First-principles data

hexagonal PdNbGe in P-62m, neutral palladium on the germanium site (Pd_Ge) (next to 3 Nb and 6 Pd), 27-atom cell, μi = μi(pure element); MS-PBEl (remark: doubtful: it includes the strain energy of another functional's geometry); formation energy E_f: 1.06 eV
tetragonal Bi2Ag2Ba(100) slab in P4/nmm, 4.9 Å thin film; HSE12s (remark: doubtful: it includes the strain energy of another functional's geometry); surface formation energy: 0.51 J/m2
trigonal RuLaSbO6(11-20) slab in P312, 5.3 Å thin film; hybrid DFT (HSE06); conduction band minimum below the vacuum level: 5.10 eV
BaSrCaRuO6 in F-43m; DFT (r2SCAN) (remark: not the ground state); longitudinal wave speed cL in a polycrystal: 5.655 km s⁻¹; vt (polycrystal): 2.590 km s⁻¹; ΘD (elastic): 359.3 K
monoclinic SnKH(010) slab in P21/m, 11.4 Å thin film; sX-LDA; calculated direct gap Eg,dir: 0.613 eV
Fe3Ge in Fm-3m, Sn substituting for Ge, 1 in 8; r2SCAN+rVV10; near-Fermi-level density of states (DOS, window half-width ≈ 0.4 eV): 0.779 states/eV per atom; spin polarization near EF: -50.95 %; net magnetic moment of the simulation cell (spin only): 57.23 μ_B; largest local magnetic moment (spin contribution): 2.729 μ_B
monoclinic Ta2Zr4Si3C2 in C2; MACE-MPA-0 (machine-learned potential); formation energy per atom: -0.39 eV atom⁻¹
tetragonal AlGaBaTe4 in P4/nbm; BEEF-vdW; volume: 36.9 A^3/atom
ZrTiTe4 in P2/m, neutral Te vacancy (next to 2 Ti and 1 Zr), 24-atom cell; DFT-LDA; near-Fermi-level density of states (DOS, window half-width ≈ 0.4 eV): 0.515 states/eV per atom
orthorhombic AlCuSeTe in I212121; hybrid DFT (HSE06); calculated band gap: 1.91 eV
tetragonal AgAu4Mn(101) slab in P4/mmm, 12.5 Å thin film; vdW-DF-C09 (remark: not the ground state); work function Φ: 4.62 eV
trirutile-type Bi2MgO6, fluorine atom occupying an oxygen lattice site (F_O) (site 1 of 2), 1 of 24 replaced; SevenNet-l3i5 (machine-learned potential); energy of substitution: -2.17 eV